DFT results

HSE06 predicts that arsenic on the zinc site (As(Zn)) in ZnSe has an As–Se nearest-neighbour bond length for charge +2 of 2.47 Å, an off-centre displacement of the As atom at charge +2 of 0.03 Å, an As–Se nearest-neighbour bond length for charge +1 of 2.50 Å, an off-centre displacement of the As atom at charge +1 of 0.11 Å, an As–Se nearest-neighbour bond length for charge 0 of 2.51 Å and an off-centre displacement of the As atom at charge 0 of 0.81 Å.
r2SCAN+rVV10 predicts that an arsenic interstitial (As(i)) in 2H-MoSe2 (P6_3/mmc) has an As–Se nearest-neighbour bond length for charge +2 of 2.58 Å and an As–Se nearest-neighbour bond length for charge -1 of 2.17 Å.
r2SCAN+rVV10 predicts that arsenic on the germanium site (As(Ge)) in alpha-GeSe has an As–Se nearest-neighbour bond length for charge +1 of 2.42 Å, an off-centre displacement of the As atom at charge +1 of 0.27 Å, an As–Se nearest-neighbour bond length for charge -1 of 2.46 Å and an off-centre displacement of the As atom at charge -1 of 0.89 Å.